First-principles data

alpha-aluminum oxide, chlorine–zirconium complex (Cl_O–Zr_Al), charge +1, spin 1/2, about C1 symmetry, nucleus: Al with 6 O at 1.84 to 2.00 Å, 3.46 Å from the atom with the most spin
functional: DD-PBE0 on HSE06 geometries
remark: the isotropic part lacks core polarization
isotropic component of the aluminum-27 hyperfine interaction: 20.7 MHz
²⁷Al anisotropic hyperfine constant b (A∥ = a + 2b): 1.36 MHz

aluminum nitride (AlN), sulfur–silicon complex (S_N–Si_Al), charge +1, spin 1/2, about Cs symmetry, nucleus: Al with 4 N at 1.88 to 1.94 Å, 2.65 Å from the atom with the most spin, mean of 2 alike
functional: DD-PBE0 on HSE06 geometries
remark: the isotropic part lacks core polarization
isotropic component of the aluminum-27 hyperfine interaction: -12.2 MHz
²⁷Al anisotropic hyperfine constant b (A∥ = a + 2b): 5.40 MHz